First-principles data

compound, system, method, remark, Zn 1s XPS binding energy shift (initial-state approximation) referenced to the mean of all Zn sites in the defect-free film [eV], "Zn 1s binding energy shift in the initial-state approximation, relative to the same atom without the defect [eV]"
amorphous indium-zinc oxide (1:2 In:Zn), "Zn atom (bonded to 4 O; 3.20 Å from the defect) at interstitial H (charge -1; as H on metal; nearest metals Zn at 1.7 Å, Zn at 1.8 Å, In at 2.9 Å, Zn at 3.0 Å and Zn at 3.2 Å)", DFT-r2SCAN, "not checked against measurements; a learned potential made the glass; usually not the lowest form at this charge; without the cell's charged background, about 0.2 eV higher per unit of positive charge; with the core hole its sign may differ", 0.40, -0.03
a-InGaZnO (In:Ga:Zn = 1:2:1), "Zn atom (bonded to 4 O; to 5 O without the defect; 2.38 Å from the defect) at interstitial H (charge -1; as a hydroxyl; nearest metals Zn at 2.3 Å, Zn at 2.4 Å, Ga at 2.6 Å, Zn at 2.8 Å and Ga at 3.1 Å)", DFT-r2SCAN, "not checked against measurements; a learned potential made the glass; metals trap two of the electrons, and in HSE06 such forms are almost never as stable as charge +1; without the cell's charged background, about 0.2 eV higher per unit of positive charge; with the core hole its sign may differ", 0.06, -0.29
amorphous Ga-Zn oxide (Ga:Zn = 1:5), "Zn atom (bonded to 3 O; to 4 O without the defect; 2.25 Å from the defect) at an O vacancy holding two H (charge +2; as one H on metal and a hydroxyl; the missing O was bonded to 4 Zn; nearest metals Zn at 1.9 Å, Zn at 1.9 Å, Zn at 2.3 Å, Zn at 2.9 Å and Zn at 3.1 Å)", DFT-r2SCAN, "not checked against measurements; a learned potential made the glass; without the cell's charged background, about 0.2 eV higher per unit of positive charge; with the core hole its sign may differ", 0.67, 0.95
amorphous indium-zinc oxide (1:5 In:Zn), "Zn atom (bonded to 4 O; 2.23 Å from the defect) at interstitial H (charge +1; as a hydroxyl; nearest metals Zn at 2.2 Å, Zn at 2.3 Å, Zn at 2.5 Å, Zn at 2.8 Å and Zn at 2.9 Å)", DFT-r2SCAN, "not checked against measurements; a learned potential made the glass; without the cell's charged background, about 0.2 eV higher per unit of positive charge; with the core hole its sign may differ", -0.23, 0.02
amorphous gallium-zinc oxide (2:1 Ga:Zn), "Zn atom (bonded to 4 O; 3.46 Å from the defect) at interstitial H (charge -1; as a hydroxyl; nearest metals Ga at 2.4 Å, Zn at 2.7 Å, Ga at 2.7 Å, Ga at 3.0 Å and Zn at 3.1 Å)", DFT-r2SCAN, "not checked against measurements; a learned potential made the glass; metals trap two of the electrons; without the cell's charged background, about 0.2 eV higher per unit of positive charge; with the core hole its sign may differ", 0.50, 0.28
a-InGaZnO (In:Ga:Zn = 1:3:6), "Zn atom (bonded to 4 O; 2.94 Å from the defect) at an O vacancy (charge +2; the missing O was bonded to 1 Ga and 2 Zn; nearest metals Zn at 2.3 Å, Zn at 2.4 Å, Ga at 2.5 Å, Zn at 2.9 Å and Ga at 3.0 Å)", DFT-r2SCAN, "not checked against measurements; a learned potential made the glass; without the cell's charged background, about 0.2 eV higher per unit of positive charge; with the core hole its sign may differ", -0.05, 0.04
amorphous gallium-zinc oxide (1:2 Ga:Zn), "Zn atom (bonded to 4 O; to 5 O without the defect; 2.21 Å from the defect) at an O vacancy (charge 0; the missing O was bonded to 1 Ga and 3 Zn; nearest metals Ga at 1.4 Å, Zn at 1.6 Å, Zn at 2.2 Å, Zn at 2.3 Å and Zn at 3.2 Å)", DFT-r2SCAN, not checked against measurements; a learned potential made the glass; with the core hole its sign may differ, 0.27, 0.63
amorphous gallium-zinc oxide (1:1 Ga:Zn), "Zn atom (bonded to 3 O and 1 H; to 3 O without the defect; 1.64 Å from the defect) at interstitial H (charge -1; as H on metal; nearest metals Zn at 1.6 Å, Zn at 1.6 Å, Ga at 2.7 Å, Ga at 3.0 Å and Ga at 3.4 Å)", DFT-r2SCAN, "not checked against measurements; a learned potential made the glass; usually not the lowest form at this charge; includes a lasting rearrangement of the glass; without the cell's charged background, about 0.2 eV higher per unit of positive charge; with the core hole its sign may differ", 0.64, -0.13
a-InGaZnO (In:Ga:Zn = 3:1:1), "Zn atom (neighbours O at 1.94, 1.98 and 2.08 Å; H at 1.61 Å; nearest metal Ga at 2.87 Å; 1.61 Å from the defect) at an O vacancy with one H 2.7 Å away (charge -1; as H on metal; the missing O was bonded to 2 In and 1 Ga; the metals nearest to the vacant site are In at 1.5 Å, Ga at 1.7 Å, In at 2.9 Å, Zn at 3.2 Å and In at 3.3 Å)", DFT-r2SCAN, "not checked against measurements; a learned potential made the glass; metals trap two of the electrons, and in HSE06 such forms are almost never as stable as charge +1; includes a lasting rearrangement of the glass; without the cell's charged background, about 0.2 eV higher per unit of positive charge; with the core hole its sign may differ", 0.25, -0.07
a-InGaZnO (In:Ga:Zn = 1:1:2), "Zn atom (neighbours O at 1.92, 2.00 and 2.05 Å; H at 1.69 Å; nearest metal Zn at 3.03 Å; 1.69 Å from the defect) at an O vacancy holding one H (charge +1; as H on metal; the missing O was bonded to 1 Ga and 3 Zn; nearest metals Zn at 1.8 Å, Zn at 1.8 Å, Zn at 2.2 Å, Ga at 2.7 Å and Zn at 3.3 Å)", DFT-r2SCAN, "not checked against measurements; a learned potential made the glass; without the cell's charged background, about 0.2 eV higher per unit of positive charge; with the core hole its sign may differ", 0.51, 0.66
a-InGaZnO (In:Ga:Zn = 4:2:3), "Zn atom (bonded to 5 O; to 4 O without the defect; 3.23 Å from the defect) at an O vacancy holding one H (charge -1; as H on metal; the missing O was bonded to 1 In, 1 Ga and 2 Zn; nearest metals Zn at 1.6 Å, Ga at 1.7 Å, Zn at 2.0 Å, In at 2.6 Å and Zn at 3.2 Å)", DFT-r2SCAN, "not checked against measurements; a learned potential made the glass; it may ionize in a larger cell; metals trap two of the electrons, and in HSE06 such forms are almost never as stable as charge +1; without the cell's charged background, about 0.2 eV higher per unit of positive charge; with the core hole its sign may differ", 0.17, -0.21
a-InGaZnO (In:Ga:Zn = 1:1:4), "Zn atom (bonded to 4 O and 1 H; to 5 O without the defect; 1.90 Å from the defect) at an O vacancy holding one H (charge +1; as H on metal; the missing O was bonded to 2 In and 2 Zn; nearest metals In at 1.9 Å, Zn at 2.0 Å, Zn at 2.2 Å, In at 3.0 Å and Ga at 3.0 Å)", DFT-r2SCAN, "not checked against measurements; a learned potential made the glass; without the cell's charged background, about 0.2 eV higher per unit of positive charge; with the core hole its sign may differ", 0.79, 0.61
a-InGaZnO (In:Ga:Zn = 2:3:1), "Zn atom (bonded to 5 O; 3.76 Å from the defect) at an O vacancy (charge +2; the missing O was bonded to 2 In, 1 Ga and 1 Zn; nearest metals In at 2.3 Å, In at 2.6 Å, Zn at 2.7 Å, Ga at 2.7 Å and In at 3.4 Å)", DFT-r2SCAN, "not checked against measurements; a learned potential made the glass; without the cell's charged background, about 0.2 eV higher per unit of positive charge; with the core hole its sign may differ", 0.29, 0.22
a-InGaZnO (In:Ga:Zn = 2:1:3), "Zn atom (bonded to 4 O; 3.25 Å from the defect) at an O vacancy (charge 0; the missing O was bonded to 3 In and 1 Zn; nearest metals In at 2.2 Å, In at 2.3 Å, Zn at 2.4 Å, Zn at 3.2 Å and Zn at 3.2 Å)", DFT-r2SCAN, not checked against measurements; a learned potential made the glass; it may ionize in a larger cell; includes a lasting rearrangement of the glass; with the core hole its sign may differ, 0.41, 0.15
a-InGaZnO (In:Ga:Zn = 4:1:1), "Zn atom (bonded to 5 O; 3.39 Å from the defect) at an O vacancy (charge +2; the missing O was bonded to 2 In and 1 Zn; nearest metals In at 2.3 Å, Zn at 2.4 Å, In at 2.6 Å, Zn at 2.9 Å and In at 3.1 Å)", DFT-r2SCAN, "not checked against measurements; a learned potential made the glass; without the cell's charged background, about 0.2 eV higher per unit of positive charge; with the core hole its sign may differ", -0.36, -0.03
a-InGaZnO (In:Ga:Zn = 1:3:2), "Zn atom (bonded to 5 O; 3.84 Å from the defect) at an O vacancy holding one H (charge +1; as H on metal; the missing O was bonded to 2 Ga and 2 Zn; nearest metals Zn at 1.7 Å, Ga at 1.9 Å, Ga at 2.3 Å, Zn at 2.4 Å and Ga at 3.4 Å)", DFT-r2SCAN, "not checked against measurements; a learned potential made the glass; without the cell's charged background, about 0.2 eV higher per unit of positive charge; with the core hole its sign may differ", -0.04, 0.00
a-InGaZnO (In:Ga:Zn = 2:1:2), "Zn atom (bonded to 3 O; to 4 O without the defect; 1.54 Å from the defect) at an O vacancy with one H 2.2 Å away (charge -1; as H on metal; the missing O was bonded to 1 In and 3 Zn; the metals nearest to the vacant site are Zn at 1.5 Å, In at 1.9 Å, Zn at 2.4 Å, Zn at 2.5 Å and Zn at 3.7 Å)", DFT-r2SCAN, "not checked against measurements; a learned potential made the glass; metals trap two of the electrons, and in HSE06 such forms are almost never as stable as charge +1; without the cell's charged background, about 0.2 eV higher per unit of positive charge; with the core hole its sign may differ", 0.82, 0.85
amorphous In-Zn oxide (In:Zn = 1:1), "Zn atom (with a share of the trapped electrons; neighbours O at 1.93, 2.04 and 2.14 Å; nearest metal In at 2.77 Å; 3.76 Å from the defect) at interstitial H (charge -1; as a hydroxyl; nearest metals Zn at 2.5 Å, Zn at 2.7 Å, In at 2.8 Å, In at 2.8 Å and In at 3.0 Å)", DFT-r2SCAN, "not checked against measurements; a learned potential made the glass; it may ionize in a larger cell; metals trap two of the electrons, and in HSE06 such forms are almost never as stable as charge +1; without the cell's charged background, about 0.2 eV higher per unit of positive charge; with the core hole its sign may differ", 1.01, 0.77
amorphous In-Ga-Zn oxide (In:Ga:Zn = 5:1:3), "Zn atom (bonded to 5 O; to 4 O without the defect; 2.74 Å from the defect) at interstitial H (charge +1; as a hydroxyl; nearest metals In at 2.5 Å, In at 2.6 Å, Zn at 2.6 Å, In at 2.7 Å and Zn at 2.7 Å)", DFT-r2SCAN, "not checked against measurements; a learned potential made the glass; without the cell's charged background, about 0.2 eV higher per unit of positive charge; with the core hole its sign may differ", 0.12, -0.30
amorphous In-Zn oxide (In:Zn = 2:1), "Zn atom (bonded to 4 O; 2.47 Å from the defect) (the lower in shift of 2 such) at interstitial H (charge -1; as a hydroxyl; nearest metals Zn at 2.4 Å, Zn at 2.5 Å, Zn at 2.5 Å, Zn at 2.6 Å and In at 3.0 Å)", DFT-r2SCAN, "not checked against measurements; a learned potential made the glass; it may ionize in a larger cell; metals trap two of the electrons, and in HSE06 such forms are almost never as stable as charge +1; without the cell's charged background, about 0.2 eV higher per unit of positive charge; with the core hole its sign may differ", -0.42, 0.08
amorphous indium-zinc oxide (1:3 In:Zn), "Zn atom (bonded to 4 O; 2.49 Å from the defect) at interstitial H (charge +1; as a hydroxyl; nearest metals Zn at 2.4 Å, Zn at 2.4 Å, Zn at 2.5 Å, Zn at 2.5 Å and In at 3.0 Å)", DFT-r2SCAN, "not checked against measurements; a learned potential made the glass; includes a lasting rearrangement of the glass; without the cell's charged background, about 0.2 eV higher per unit of positive charge; with the core hole its sign may differ", -0.26, 0.12
amorphous In-Zn oxide (In:Zn = 5:1), "Zn atom (bonded to 4 O; 3.19 Å from the defect) at an O vacancy (charge +2; the missing O was bonded to 2 In and 1 Zn; nearest metals Zn at 2.3 Å, In at 2.3 Å, In at 2.5 Å, Zn at 3.0 Å and Zn at 3.1 Å)", DFT-r2SCAN, "not checked against measurements; a learned potential made the glass; without the cell's charged background, about 0.2 eV higher per unit of positive charge; with the core hole its sign may differ", -0.22, 0.04
low-density non-crystalline InGaZnO4 (mass density 5.53 g/cm³), "Zn atom (bonded to 4 O; 2.74 Å from the defect) at interstitial H (charge +1; as a hydroxyl; nearest metals Ga at 2.3 Å, Zn at 2.3 Å, Zn at 2.7 Å, Ga at 2.8 Å and In at 3.0 Å)", DFT-r2SCAN, "not checked against measurements; a learned potential made the glass; without the cell's charged background, about 0.2 eV higher per unit of positive charge; with the core hole its sign may differ", 0.08, 0.15
a-InGaZnO (In:Ga:Zn = 2:1:1), "Zn atom (neighbours O at 1.88, 2.05, 2.07 and 2.41 Å; H at 1.80 Å; nearest metal In at 2.83 Å; 1.8 Å from the defect) at an O vacancy holding one H (charge -1; as H on metal; the missing O was bonded to 1 Ga and 2 Zn; nearest metals Zn at 1.6 Å, Ga at 1.6 Å, Zn at 2.6 Å, Zn at 2.7 Å and Zn at 3.4 Å)", DFT-r2SCAN, "not checked against measurements; a learned potential made the glass; it may ionize in a larger cell; metals trap two of the electrons, and in HSE06 such forms are almost never as stable as charge +1; without the cell's charged background, about 0.2 eV higher per unit of positive charge; with the core hole its sign may differ", 0.07, 0.37
a-InGaZnO (In:Ga:Zn = 10:1:1), "Zn atom (neighbours O at 2.09, 2.11, 2.13, 2.17 and 2.40 Å; H at 1.78 Å; nearest metal Zn at 2.78 Å; 1.78 Å from the defect) at interstitial H (charge -1; as H on metal; nearest metals Zn at 1.8 Å, In at 1.9 Å, In at 2.9 Å, In at 3.3 Å and In at 3.4 Å)", DFT-r2SCAN, "not checked against measurements; a learned potential made the glass; the structure isn't a minimum in HSE06; usually not the lowest form at this charge; without the cell's charged background, about 0.2 eV higher per unit of positive charge; with the core hole its sign may differ", -0.09, -0.09